DFT results

Q: What does RPBE//r2SCAN+rVV10 give for the reaction HF(g) → HF(surface, split or whole) on initially bare diamond(100), with symmetric dimers (2×1), after adsorbing 11.9 HF per nm² (1.01 nm² cell) (remark: r2SCAN+rVV10 missed its lab check on metals; r2SCAN+rVV10's magnetism here may be an artefact)?
A: The cumulative average reaction energy up to this coverage, starting from zero is -1.82 eV and the avg. reaction energy, initial coverage 7.9 nm⁻², final coverage as stated is -0.13 eV.

Task: estimate the rev-vdW-DF2 result for 5-layer MoSe2 stacked AbA BcB AbA BcB CaC from bottom to top (sites lettered from the bottom, anions in capitals) (remark: not checked against measurements).
Answer: VBM relative to the vacuum level above -5.293 eV and CBM energy referenced to the top-surface vacuum level -4.386 eV

Task: estimate the optB88-vdW//rev-vdW-DF2 result for the surface dissociation step SiF3N(CH3)2* + * → SiF2N(CH3)2* + F* on Co/Si-terminated CoSi2(110) (remark: not checked against measurements).
Answer: reaction energy for separately adsorbed reactants and products -0.48 eV

Q: What does HSE06 on r2SCAN geometries give for amorphous Al2O3 with one added Ta atom (charge +2, Fermi level at mid-gap, mean over cells' lowest sites) (remark: not checked against measurements; a learned potential made the glass)?
A: The dissolution energy with respect to a free Ta atom is -6.31 eV.

Task: estimate the r2SCAN+rVV10//rev-vdW-DF2 result for Ni(CH2CHCH2)(CH2CHCH)_ad → Ni(CH2CHCH2)_ad + CH2CHCH_ad on NiSi(010) (Ni/Si-term., b < a < c) (remark: this method puts whole depositions too far uphill).
Answer: reaction energy for separately adsorbed reactants and products -1.19 eV

Q: What does r2SCAN+rVV10 give for a freestanding (011)-oriented HfO2 thin film 8 cation layers thick, cut from the ferroelectric orthorhombic Pca2_1 phase (polar axis c, with 1 × (3 O replaced by 2 N) on each face per 37 Å² cell) (remark: not checked against measurements; the k-mesh can miss a band edge)?
A: The E_vac − E_CBM(bulk) at the positive polar face is 1.49 eV and the χ (bulk CBM, P⁻ surface) is 2.18 eV.

Q: What does TASK give for a Si dangling bond (backed by three Si) with B in place of the Si near the interface of nitrided SiO2 on Si(001) (1.4 Å into the Si from interface 1) (remark: one site in one model; shallow levels aren't counted)?
A: The stable defect charge at EF − EV = 0, with EV that of Si is 0.00 e and the stable defect charge at the n-type limit of the Si gap (EF = E_CBM) is -1 e.

Task: estimate the DFT-HSE06 result for a vacancy–Al defect pair (V_Ge–Al_Ge) in diamond-cubic germanium (in its lowest form at each charge).
Answer: ε(2−/3−) − Ev 0.37 eV, pressure coefficient of ε(-2/-3) − EV 11 meV/GPa and pressure coefficient of the energy separation from the (-2/-3) level up to the CBM 39 meV/GPa

Q: What does DFT-r2SCAN give for a Zn atom (with a share of the trapped electrons; neighbours O at 1.98, 2.01 and 2.09 Å; nearest metal Ga at 2.46 Å; 1.54 Å from the defect) at an O vacancy (charge 0; the missing O was bonded to 1 Ga and 2 Zn; nearest metals Ga at 1.5 Å, Zn at 1.5 Å, Zn at 1.9 Å, Ga at 3.0 Å and Zn at 3.3 Å) in amorphous gallium-zinc oxide (1:2 Ga:Zn) (remark: such values missed their lab check; a learned potential made the glass)?
A: The C_Q(⁶⁷Zn) is 20.4 MHz and the ηQ is 0.66.

Q: What does DFT-r2SCAN give for a Si–S defect pair (Si_C–S_C) in 4H-silicon carbide (4H polytype, charge 0, on the C site with 4 Si at 1.88 to 1.90 Å and the C site with 4 Si at 1.89 Å) (remark: such values missed their lab check; the frozen core may make Si's shifts 10 to 20% too large)?
A: The initial-state chemical shift of the silicon 2p binding energy, referenced to the perfect lattice, for the atom with the higher value of 2 distinct kinds lying 3.6 Å from the centre of the defect is -0.35 eV.

Q: What does HSE06 ΔSCF on r2SCAN+rVV10 geometries give for an O atom (bonded to O and Si of the surface) of reacted atomic O (turned into HO2 (with OH from the slab, on Si)) on α-quartz SiO2(10-10) surface with vicinal silanols at 7.6 per square nanometre (coverage 0.76 per nm²) (remark: its lab check passed, but had no case like this; other products may be lower; less sure, as electrons probably drifted into a level that the hole pulls down)?
A: The O 1s core ionization energy (relative to the vacuum level of the surface with no adsorbate, calibrated using one experimental peak) is 539.43 eV and the O 1s BE shift from the substrate signal is 1.34 eV.

Task: estimate the TASK result for a Si dangling bond (backed by two C and one N) with added S near the interface of nitrided SiO2 on 4H-SiC(11-20) (0.7 Å into the 4H-SiC from interface 2) (remark: one site in one model; a lower structure may be missing; the same calculation in HSE06 missed its lab check).
Answer: thermodynamic charge-state transition energy (0/-1) measured from the valence band top of 4H-SiC 0.89 eV